Computed values

Q: What does r2SCAN+SOC give for V5Ru6Ga (Cmmm)?
A: The magnetic anisotropy constant K is 0.020 MJ/m³ and the magnetocrystalline energy is 0.0050 meV per magnetic atom.

Q: What does r2SCAN+SOC give for orthorhombic FePdPt14 (Amm2)?
A: The magnetic anisotropy constant K is 1.02 MJ/m³, the magnetocrystalline energy is 1.5 meV per magnetic atom, the anisotropy field is 6.8 T, the dimensionless magnetic hardness (κ) is 3.00 and the theoretical limit of the magnetic energy product (BH)_max is 28 kJ/m³.

Task: estimate the r2SCAN+SOC result for cubic Sr2TaMoO6 (Fm-3m).
Answer: magnetic anisotropy constant K 0.20 MJ/m³ and magnetocrystalline energy 0.17 meV per magnetic atom

Q: What does r2SCAN+SOC give for tetragonal LuCr4Al8 (I4/mmm)?
A: The magnetic anisotropy constant K is -0.26 MJ/m³.